Computed values

a-Si0.33Al0.28Mg0.23B0.16O0.665N0.59 was studied in r2SCAN+rVV10 (remark: a learned potential made the glass), where its harmonic heat capacity at 100 K equals 0.229 J g⁻¹ K⁻¹, its harmonic heat capacity at 150 K equals 0.402 J g⁻¹ K⁻¹, its harmonic heat capacity at 200 K equals 0.555 J g⁻¹ K⁻¹, its harmonic heat capacity at 250 K equals 0.683 J g⁻¹ K⁻¹, its harmonic heat capacity at room temperature equals 0.787 J g⁻¹ K⁻¹ and its harmonic heat capacity at 400 K equals 0.940 J g⁻¹ K⁻¹.

W58Ta5B37 metallic glass (at.%) was studied in r²SCAN (remark: a learned potential made the glass), where its harmonic heat capacity at 500 K equals 0.191 J g⁻¹ K⁻¹ and its harmonic heat capacity at 600 K equals 0.196 J g⁻¹ K⁻¹.